ordered ZnSn0.5Ge0.5As0.5Sb1.5 in P1 / r2SCAN / mixing energy relative to Zn2Sn2AsSb3 and Zn2Ge2AsSb3 in the C2 structure 5.659 meV per atom
Cu6SnO8 in Fm-3m / LDA / density of states within about 0.4 eV of the Fermi energy 0.424 states/eV per atom
HfMo2S6 in P-31m / HSE06+D3(BJ) (remark: doubtful: it includes the strain energy of another functional's geometry) / formation energy from the elements -0.98 eV per atom
Na2TlNbO4 in I-42m / r2SCAN (remark: doubtful: it includes the strain energy of another functional's geometry) / formation energy from the elements -2.20 eV per atom
ordered Sn0.2Ge0.8 in Imma, Ga substitutional on Sn (GaSn), 1/6 substitution / r2SCAN / lattice constant a 4.119 Å / cell length b 4.091 Å / length of lattice vector c 29.39 Å / average distance from the dopant site to its 4 nearest neighbors 2.457 Å / change in average atomic volume -1.684 %
(001) MgCuP surface in P4/nmm, 18.3 Å slab / HSE06 / ionization energy 3.27 eV
Ti6Al2N in P-3m1, Ge substitutional on Al (GeAl), 1/6 substitution / PBEsol / energy of substitution -0.71 eV
Sc4TiSb5, film, in (001) orientation,, ~14 Å thick ({100} of the parent cubic lattice), outermost Sc replaced by La / PBEsol / work function 4.44 eV
Hf2Pt9Bi in P4/mmm, neutral Pt vacancy (VPt) (site 3 of 4), calculated in a cell of 24 atoms / HISS / density of states within about 0.4 eV of the Fermi energy 0.263 states/eV per atom
Sr6Hg4Sn3Ge in C2 / LDA (remark: doubtful: it includes the strain energy of another functional's geometry) / mixing energy relative to Sr3Hg2Sn2 and Sr3Hg2Ge2 in the Immm structure 6.572 meV per atom
TaW3S2Se6 in Pm, I substitutional on Se (ISe) (site 5 of 6), 1/12 substitution / LDA (remark: doubtful: it includes the strain energy of another functional's geometry) / energy of substitution 1.03 eV
CaLa2SnN in P2/m, Ti substitutional on Sn (TiSn), 1/6 substitution / PBEsol / density of states within about 0.4 eV of the Fermi energy 0.557 states/eV per atom / spin polarization near the Fermi level -2.72 % / net magnetic moment of the simulation cell (spin only) 5.005 μB / largest atomic spin magnetic moment 2.416 μB